Task: estimate the PBEsol result for KTe [P63/mmc].
Answer: calculated VBM–CBM gap 0.62 eV